crystal & case & method & remark & result \\
\hline
amorphous SiO2 with 4.1 OH per nm² & band of the rock of CH3 bonded to C (mixed with the O-C stretch of CH3 bonded to O; C-C stretch of CH2 bonded to C and Si; the higher in wavenumber of 2 such; one mode per cell) at the reacting site after the step O-H* + Si(nPr)(OMe)3 → O-Si(nPr)(OMe)2* + MeOH, 1.5 nm² cell & r2SCAN+rVV10 & such values missed their lab check in r2SCAN+rVV10; one small patch, and a learned potential made the glass; the product may have lower forms & harmonic frequency 1083 cm⁻¹ \\
c-silicon & C-N pair (C_Si–N_Si), charge -1, C3v symmetry, local vibrational mode: the 2nd highest of 2, 2-fold degenerate & PBEsol at r2SCAN's lattice & - & ω_harm (64-site cell, 1 k-point) 672 cm⁻¹ \\